Calculated properties

Within DFT-r2SCAN, orthorhombic K2Li2SnTe4(110) [Fmm2] (film 13.0 angstroms in thickness) is found to have an E_vac − E_VBM of 5.64 eV.
tetragonal Zr4GaC [P4/mcc] was studied in DFT-r2SCAN, where its computed band gap equals 0.00 eV.
triclinic ordered In0.25Al0.75Sb [P1] was studied in PET-OMat-S (machine-learned potential), where its V/N equals 31.7 Å³/atom.
Within DFT (LDA), orthorhombic ordered In1.5Ga0.5NAs [Amm2] is found to have a density of electronic states g(E) within roughly 0.4 eV on either side of the Fermi level of 0.165 states/eV per atom.
Within DFT-PBEsol, the (11-20) surface of NaBeP [P63/mmc] (7.3 Å film) is found to have an E_vac − E_VBM of 4.69 eV.
Within DFT-r2SCAN, a silver-for-zinc substitution (Ag_{Zn}) in rhombohedral Sc4Ru2ZnGa [R-3m] (sublattice concentration 1/4) is found to have an energy of substitution of 0.36 eV.
Within DFT-HSE06, trigonal SrAl2Ge2O8(10-11) [P-3] (film 11.9 angstroms in thickness) is found to have a mean nearest-neighbour (NN) spacing of 1.775 angstrom, a film thickness (nucleus to nucleus) of 10.90 angstrom and a minimum atomic pair distance r_min of 1.677 angstrom.
A cadmium-for-scandium substitution (Cd_{Sc}) (site 2 of 5) in tetragonal Mg3Sc12Zr [P4/mmm] (sublattice concentration 1/24) was studied in DFT-r2SCAN, where its energy of substitution equals -0.05 eV.
monoclinic Ca3Ag2Ge4(010) [C2/m] (film 8.7 angstroms in thickness) was studied in DFT (LDA), where its density of electronic states g(E) within roughly 0.2 eV on either side of the Fermi level equals 0.492 states/eV per atom.
Within DFT-r2SCAN, Rb2K2Mg4BiSb3 [I4mm] is found to have a density of 3.794 g/cm³, a mean nearest-neighbour (NN) spacing of 3.185 angstrom, a unit-cell parameter a of 6.890 angstrom, a c-axis lattice parameter of 16.98 angstrom, an average distance between Bi and its 4 nearest neighbours of 2.987 angstrom and an average distance between Sb and its 4 nearest neighbours of 2.928 angstrom.
Within vdW-DF3-opt1, Ru2Ir3Zn [P4/mmm] is found to have a density of electronic states g(E) within roughly 0.2 eV on either side of the Fermi level of 0.730 states/eV per atom.
Within SevenNet-l3i5 (machine-learned potential), SnGe4SiN8 [F-43m] is found to have a G_Hill of 117.3 GPa, a polycrystalline Young's modulus (Hill) of 299.9 GPa, a second-order elastic constant C11 of 325.6 GPa, a second-order elastic constant C12 of 175.5 GPa, a second-order elastic constant C44 of 158.3 GPa and a Poisson's ratio (Voigt–Reuss–Hill average) of 0.278.